First-principles data

compound, system, theory, remark, result
F-covered Si(100)-p(2×1) with all dimers doubly occupied (one F per dimer Si), "surface F atom (bonded to Si, and to Al of the adsorbate; level with the adsorbate-free surface's top heavy atom) beside reacted AlMe2Cl (split into CH3AlClF (with F from the slab, on F) and CH3 (on Si)), surface concentration Γ = 0.85 nm⁻²", r2SCAN on r2SCAN+rVV10 geometries, other products may be lower, "Bader charge of F (ground state) -0.91 e; Bader charge of F (with the core hole, counting its charge) -0.12 e"
(101) surface of α-cristobalite SiO2 with a single-silanol density of 4.9 nm⁻², "F atom (in a molecule with no bond to the surface; bonded to C; one of 3 alike) of intact adsorbed CF3COOH, surface concentration Γ = 0.61 nm⁻²", r2SCAN on r2SCAN+rVV10 geometries, -, "Bader charge of F (ground state) -0.65 e; Bader charge of F (with the core hole, counting its charge) 0.08 e; adsorbate's gain of Bader electrons with the core hole (which overstates the charge transfer) 0.05"